Computed values

Task: estimate the r2SCAN+rVV10 result for strontium tin selenide (SrSnSe₂) in Fd-3m, cubic.
Answer: calculated least direct gap 1.75 eV

Task: estimate the hybrid DFT (HSE06) result for thallium tantalum telluride (Tl₃TaTe₄) in Pnma, orthorhombic.
Answer: calculated least direct gap 1.88 eV

Task: estimate the hybrid DFT (HSE06) result for NaLiPbPt₂Ir₄B₇N₇Te₁₂ in P3, trigonal.
Answer: calculated least direct gap 0.35 eV

Task: estimate the HSEsol result for Sc(SH)S in I4₁md, tetragonal.
Answer: calculated least direct gap 2.85 eV, density 2.39 g/cm³ and energy above competing phases 67 meV/atom